Computed values

* strontium vanadate chlorapatite (Sr5V3O12Cl): r²SCAN electron density-of-states effective mass 15 m_e, effective density of states for electrons at T = 300 K 1.5e+21 cm⁻³, energy separation between the two lowest conduction bands 0.00 eV, hole effective mass 17 m_e, mdh* 16 m_e, valence-band effective DOS at 300 K 1.7e+21 cm⁻³
* monoclinic KVO2(SeO4)·3H2O in P21: r²SCAN electron density-of-states effective mass 6.5 m_e, effective density of states for electrons at T = 300 K 4.2e+20 cm⁻³, energy separation between the two lowest conduction bands 0.00 eV, hole effective mass 48 m_e, mdh* 23 m_e, valence-band effective DOS at 300 K 2.8e+21 cm⁻³
* monoclinic Na3NdHo2Se6 in C2/m: r2SCAN+rVV10 electron density-of-states effective mass 1.3 m_e, effective density of states for electrons at T = 300 K 3.7e+19 cm⁻³, energy separation between the two lowest conduction bands 0.41 eV, hole effective mass 0.84 m_e, mdh* 1.5 m_e, valence-band effective DOS at 300 K 4.7e+19 cm⁻³
* trigonal HgO in P3221: r2SCAN+rVV10 electron density-of-states effective mass 2.7 m_e, effective density of states for electrons at T = 300 K 1.1e+20 cm⁻³, energy separation between the two lowest conduction bands 1.64 eV, hole effective mass 1.9 m_e, mdh* 6.0 m_e, valence-band effective DOS at 300 K 3.6e+20 cm⁻³
* tetragonal Cu2MnZrS4 in I-42m: r²SCAN electron density-of-states effective mass 1.7 m_e, effective density of states for electrons at T = 300 K 5.6e+19 cm⁻³, energy difference from the first conduction band to the next with the same spin 0.02 eV, hole effective mass 2.6 m_e, mdh* 4.1 m_e, valence-band effective DOS at 300 K 2.1e+20 cm⁻³
* triclinic C15H19NO2S in P-1: r2SCAN+rVV10 electron density-of-states effective mass 11 m_e, effective density of states for electrons at T = 300 K 8.6e+20 cm⁻³, energy separation between the two lowest conduction bands 0.01 eV, hole effective mass 19 m_e, mdh* 10 m_e, valence-band effective DOS at 300 K 8.3e+20 cm⁻³
* triclinic C38H28N2O8 in P-1: r2SCAN+rVV10 electron density-of-states effective mass 4.6 m_e, effective density of states for electrons at T = 300 K 2.5e+20 cm⁻³, energy separation between the two lowest conduction bands 0.69 eV, hole effective mass 21 m_e, mdh* 9.0 m_e, valence-band effective DOS at 300 K 6.8e+20 cm⁻³
* triclinic C18H30N12NiO8S6 in P-1: r2SCAN+rVV10 electron density-of-states effective mass 13 m_e, effective density of states for electrons at T = 300 K 1.2e+21 cm⁻³, energy separation between the two lowest conduction bands 0.47 eV, hole effective mass 9.5 m_e, mdh* 9.5 m_e, valence-band effective DOS at 300 K 7.3e+20 cm⁻³
* monoclinic Rb3La2ErSe6 in C2/m: r2SCAN+rVV10 electron density-of-states effective mass 1.4 m_e, effective density of states for electrons at T = 300 K 4.2e+19 cm⁻³, energy separation between the two lowest conduction bands 0.24 eV, hole effective mass 1.0 m_e, mdh* 1.8 m_e, valence-band effective DOS at 300 K 6.1e+19 cm⁻³
* antifluorite Li2Po: r2SCAN+rVV10 electron density-of-states effective mass 0.76 m_e, effective density of states for electrons at T = 300 K 1.7e+19 cm⁻³, energy separation between the two lowest conduction bands 2.15 eV, hole effective mass 0.68 m_e, mdh* 2.3 m_e, valence-band effective DOS at 300 K 8.5e+19 cm⁻³
* cubic Cu6PaO8Cl in Fm-3m: r²SCAN electron density-of-states effective mass 7.2 m_e, effective density of states for electrons at T = 300 K 4.8e+20 cm⁻³, energy difference from the first conduction band to the next with the same spin 0.06 eV, hole effective mass 3.5 m_e, mdh* 5.9 m_e, valence-band effective DOS at 300 K 3.6e+20 cm⁻³
* monoclinic V(BF4)2 in C2/m: r2SCAN+U+rVV10 electron density-of-states effective mass 28 m_e, effective density of states for electrons at T = 300 K 3.8e+21 cm⁻³, energy difference from the first conduction band to the next with the same spin 0.13 eV, ΔE from CBM to opposite-spin CBM 0.93 eV, hole effective mass 49 m_e, mdh* 15 m_e
* orthorhombic ZnV2O6 in Amm2: r²SCAN electron density-of-states effective mass 2.6 m_e, effective density of states for electrons at T = 300 K 1.1e+20 cm⁻³, energy separation between the two lowest conduction bands 0.66 eV, hole effective mass 2.8 m_e, mdh* 5.3 m_e, valence-band effective DOS at 300 K 3e+20 cm⁻³
* orthorhombic SrLaMnFeO6 in Pmma: r2SCAN+U electron density-of-states effective mass 1.9 m_e, effective density of states for electrons at T = 300 K 6.7e+19 cm⁻³, energy difference from the first conduction band to the next with the same spin 0.16 eV, hole effective mass 1.2 m_e, mdh* 2.0 m_e, valence-band effective DOS at 300 K 7.2e+19 cm⁻³
* LiCr(PO4)(OH) in P-1: r2SCAN+U electron density-of-states effective mass 3.9 m_e, effective density of states for electrons at T = 300 K 1.9e+20 cm⁻³, energy difference from the first conduction band to the next with the same spin 0.03 eV, ΔE from CBM to opposite-spin CBM 0.76 eV, hole effective mass 3.5 m_e, mdh* 4.7 m_e
* AgC6F5 in Cmcm: r2SCAN+rVV10 electron density-of-states effective mass 5.4 m_e, effective density of states for electrons at T = 300 K 3.2e+20 cm⁻³, energy separation between the two lowest conduction bands 0.00 eV, hole effective mass 1.0 m_e, mdh* 1.5 m_e, valence-band effective DOS at 300 K 4.8e+19 cm⁻³
* tetragonal Cu6ZnFe2Sn3S12 in I-4: r²SCAN electron density-of-states effective mass 0.32 m_e, effective density of states for electrons at T = 300 K 4.5e+18 cm⁻³, energy difference from the first conduction band to the next with the same spin 0.24 eV, hole effective mass 5.2 m_e, mdh* 3.9 m_e, valence-band effective DOS at 300 K 1.9e+20 cm⁻³
* Na3Ba2NpO6 in C2/m: r²SCAN electron density-of-states effective mass 7.1 m_e, effective density of states for electrons at T = 300 K 4.8e+20 cm⁻³, energy difference from the first conduction band to the next with the same spin 0.01 eV, ΔE from CBM to opposite-spin CBM 0.48 eV, hole effective mass 16 m_e, mdh* 9.8 m_e
* tetragonal K2CaSnTe4 in I-42m: r2SCAN+rVV10 electron density-of-states effective mass 0.42 m_e, effective density of states for electrons at T = 300 K 6.7e+18 cm⁻³, energy separation between the two lowest conduction bands 1.57 eV, hole effective mass 1.0 m_e, mdh* 1.9 m_e, valence-band effective DOS at 300 K 6.5e+19 cm⁻³
* Na3Sr2PaO6 in C2/m: r²SCAN electron density-of-states effective mass 22 m_e, effective density of states for electrons at T = 300 K 2.5e+21 cm⁻³, energy separation between the two lowest conduction bands 0.60 eV, hole effective mass 3.9 m_e, mdh* 9.6 m_e, valence-band effective DOS at 300 K 7.4e+20 cm⁻³
* rhombohedral Sr3Pb3SnS8 in R-3m: r2SCAN+rVV10 electron density-of-states effective mass 0.49 m_e, effective density of states for electrons at T = 300 K 8.5e+18 cm⁻³, energy separation between the two lowest conduction bands 1.49 eV, hole effective mass 0.58 m_e, mdh* 0.56 m_e, valence-band effective DOS at 300 K 1e+19 cm⁻³
* rhombohedral Al3RhS6 in R-3: r²SCAN electron density-of-states effective mass 2.6 m_e, effective density of states for electrons at T = 300 K 1e+20 cm⁻³, energy separation between the two lowest conduction bands 0.35 eV, hole effective mass 2.8 m_e, mdh* 9.6 m_e, valence-band effective DOS at 300 K 7.4e+20 cm⁻³
* orthorhombic CsNaPtAs2 in Cmcm: r2SCAN+rVV10 electron density-of-states effective mass 2.4 m_e, effective density of states for electrons at T = 300 K 9.2e+19 cm⁻³, energy separation between the two lowest conduction bands 0.10 eV, hole effective mass 0.40 m_e, mdh* 1.3 m_e, valence-band effective DOS at 300 K 3.6e+19 cm⁻³
* K6FeBr8 in I4/mmm: r2SCAN+U+rVV10 electron density-of-states effective mass 6.9 m_e, effective density of states for electrons at T = 300 K 4.6e+20 cm⁻³, energy difference from the first conduction band to the next with the same spin 0.24 eV, ΔE from CBM to opposite-spin CBM 0.60 eV, hole effective mass 40 m_e, mdh* 7.0 m_e
* rhombohedral Ca3Ta4O12F2 in R-3m: r²SCAN electron density-of-states effective mass 1.4 m_e, effective density of states for electrons at T = 300 K 4e+19 cm⁻³, energy separation between the two lowest conduction bands 0.00 eV, hole effective mass 2.8 m_e, mdh* 8.6 m_e, valence-band effective DOS at 300 K 6.3e+20 cm⁻³
* tetragonal ordered Ge0.5Si0.5O2 in I-4: r²SCAN electron density-of-states effective mass 0.54 m_e, effective density of states for electrons at T = 300 K 9.9e+18 cm⁻³, energy separation between the two lowest conduction bands 3.78 eV, hole effective mass 14 m_e, mdh* 33 m_e, valence-band effective DOS at 300 K 4.8e+21 cm⁻³
* Fr3KCl4 in Cmmm: r2SCAN+rVV10 electron density-of-states effective mass 0.39 m_e, effective density of states for electrons at T = 300 K 6.1e+18 cm⁻³, energy separation between the two lowest conduction bands 0.84 eV, hole effective mass 1.6 m_e, mdh* 7.1 m_e, valence-band effective DOS at 300 K 4.8e+20 cm⁻³
* monoclinic Na2DyBiS4 in P2/m: r²SCAN electron density-of-states effective mass 0.79 m_e, effective density of states for electrons at T = 300 K 1.7e+19 cm⁻³, energy separation between the two lowest conduction bands 0.28 eV, hole effective mass 0.67 m_e, mdh* 0.95 m_e, valence-band effective DOS at 300 K 2.3e+19 cm⁻³
* FrTcF6 in R-3m: r²SCAN electron density-of-states effective mass 6.7 m_e, effective density of states for electrons at T = 300 K 4.4e+20 cm⁻³, energy difference from the first conduction band to the next with the same spin 4.15 eV, ΔE from CBM to opposite-spin CBM 0.92 eV, hole effective mass 28 m_e, mdh* 13 m_e
* HgAs2O6 in P-31m: r²SCAN electron density-of-states effective mass 0.23 m_e, effective density of states for electrons at T = 300 K 2.7e+18 cm⁻³, energy separation between the two lowest conduction bands 3.98 eV, hole effective mass 1.1 m_e, mdh* 7.0 m_e, valence-band effective DOS at 300 K 4.6e+20 cm⁻³
* trigonal BaSn(AsO4)2 in P-3: r²SCAN electron density-of-states effective mass 0.47 m_e, effective density of states for electrons at T = 300 K 8.1e+18 cm⁻³, energy separation between the two lowest conduction bands 2.15 eV, hole effective mass 2.5 m_e, mdh* 4.3 m_e, valence-band effective DOS at 300 K 2.2e+20 cm⁻³
* RbTl2VCl5 in Immm: r2SCAN+U+rVV10 electron density-of-states effective mass 4.3 m_e, effective density of states for electrons at T = 300 K 2.2e+20 cm⁻³, energy difference from the first conduction band to the next with the same spin 0.03 eV, hole effective mass 14 m_e, mdh* 13 m_e, valence-band effective DOS at 300 K 1.2e+21 cm⁻³